GaIn$_{2}$N$_{3}$ in P$\bar{3}$m1, #164, +2% biaxial strain in the (0001) plane, other dimensions held by PBEsol -> mean nearest-neighbor separation 2.265 Å, shortest N–neighbor distance in the first coordination shell 2.210 Å, maximum first-shell bond length around nitrogen 2.338 Å
As$_{4}$Ba$_{2}$HfRh$_{2}$Ti in C222, #21, on the lattice of Ba2HfTiRh2P4 by r2SCAN -> mean nearest-neighbor separation 2.679 Å, mean As-site bond distance (CN = 4) 2.546 Å
Ta$_{5}$V in Cmmm, #65, +2.25% biaxial strain in the (010) plane, other dimensions held by r2SCAN -> mean nearest-neighbor separation 2.800 Å, shortest Ta–neighbor distance in the first coordination shell 2.752 Å, maximum first-shell bond length around tantalum 3.454 Å
CN$_{2}$Ta$_{2}$W in Pm, #6, on the lattice of Ta2NbCN2 by r2SCAN -> mean nearest-neighbor separation 2.093 Å, mean W-site bond distance (CN = 6) 2.170 Å
AlSi$_{2}$Y$_{2}$ in Immm, #71, +1% biaxial strain in the (001) plane, other dimensions held by r2SCAN -> mean nearest-neighbor separation 2.705 Å, shortest Si–neighbor distance in the first coordination shell 2.419 Å, maximum first-shell bond length around silicon 2.654 Å
BaCa in Pmmn, #59, on the lattice of BaSr by PBEsol -> mean nearest-neighbor separation 4.212 Å, mean Ca-site bond distance (CN = 12) 4.261 Å
In4AlGaP2As4 in Cm, +1.5% biaxial strain in the (001) plane, other dimensions held by HSE06 -> mean nearest-neighbor separation 2.536 Å, shortest As–neighbor distance in the first coordination shell 2.476 Å, maximum first-shell bond length around arsenic 2.682 Å
Mn$_{4}$NiPt$_{3}$ in P4/mmm, #123, on the lattice of Mn4Co3Ni by r2SCAN -> mean nearest-neighbor separation 2.462 Å, mean Pt-site bond distance (CN = 8) 2.513 Å
V5Mo3 in Pmm2, on the lattice of Ti5Mo3 by r2SCAN -> mean nearest-neighbor separation 2.745 Å, average V-site bond length (first coordination sphere) 2.951 Å
CsHgLiS$_{2}$ in I$\bar{4}$m2, #119, on the lattice of CsLiHgSe2 by HSE06 -> mean nearest-neighbor separation 2.868 Å, mean S-site bond distance (CN = 4) 2.611 Å
zinc-blende BeS in F$\bar{4}$3m, #216, +2% uniaxial strain along [110], other dimensions held by r2SCAN -> mean nearest-neighbor separation 2.115 Å, shortest Be–neighbor distance in the first coordination shell 2.115 Å, maximum first-shell bond length around beryllium 2.133 Å
MgO$_{8}$S$_{2}$Sr in R$\bar{3}$, #148, +3% biaxial strain in the (0001) plane, other dimensions held by HSE06 -> mean nearest-neighbor separation 1.646 Å, shortest O–neighbor distance in the first coordination shell 1.474 Å, maximum first-shell bond length around oxygen 1.481 Å